Simulation summary

We ran r2SCANh on Zr<sub>2</sub>N<sub>2</sub>Te (#71) (+3% biaxial strain parallel to (001), zero out-of-plane strain) and found that its strong optical absorption onset E<sub>onset</sub> at 10 μm⁻¹ is 2.857 eV, its R(589 nm) is 28.07 %, its n(589 nm) is 3.253, its extinction coefficient k at 589 nm is 0.050, its n(193 nm) is 1.887 and its extinction coefficient k at 193 nm is 1.450.
When SnTiSe4 (P-42c) (on the lattice of SnGeSe4) is calculated with DFT (PBEsol), the density of states N(E) averaged over approximately E<sub>F</sub> ± 0.4 eV is 0.241 states/eV per atom.
When Ag<sub>2</sub>CdSiTe<sub>4</sub> (#5) is calculated with optPBE-vdW (remark: doubtful: it includes the strain energy of another functional's geometry), the relative energy vs. I-42m ordering is -6.647 meV per atom.
We ran DFT (PBEsol) on As3N5 (C2/c) (at 5 GPa) and found that its reciprocal of the direction-averaged inverse hole effective mass is 0.895 m₀.
We ran DFT (PBEsol) on Co<sub>2</sub>SSe (#122) and found that its softest optical mode frequency at q = 0 (negative if unstable) is -109.3 cm-1.
We ran HSE06+D3(BJ) on Hf<sub>4</sub>ZrS<sub>9</sub>Te (#156) and found that its calculated band gap E<sub>g</sub> is 0.00 eV.
When GaAl<sub>3</sub>BP<sub>5</sub> (#160) is calculated with HSE06 hybrid DFT (remark: doubtful: it includes the strain energy of another functional's geometry), the formation energy is -0.45 eV/atom.
When ZnAl<sub>2</sub>C (#166) is calculated with MACE-MPA-0 (machine-learned potential), the softest optical mode frequency at q = 0 (negative if unstable) is 52.85 cm-1.
We ran PET-OMAD-S+D3(BJ) (machine-learned potential) on Al<sub>6</sub>Se<sub>5</sub>S (#156) and found that its softest optical mode frequency at q = 0 (negative if unstable) is 22.28 cm-1.
When Na<sub>2</sub>BaBe<sub>2</sub>F<sub>8</sub> (#166) is calculated with PET-MAD-S 1.6 (machine-learned potential) (remark: without LO-TO splitting), the highest Γ-point phonon frequency is 852 cm-1.
When Co7MnNi2 (P3m1) is calculated with r2SCAN meta-GGA, the density of states N(E) averaged over approximately E<sub>F</sub> ± 0.2 eV is 0.684 states/eV per atom, the electron spin polarization in an energy window around E<sub>F</sub> is -60.53 % and the maximum atom-resolved spin moment is 3.437 μB.
We ran PET-OMat-S (machine-learned potential) on beta-molybdenum digermanide (biaxially strained by +1.2% in the (100) plane) and found that its E<sub>strain</sub> is 4.032 meV per atom and its average in-plane stress (σ<sub>xx</sub> + σ<sub>yy</sub>)/2 (tensile > 0) is 3.455 GPa.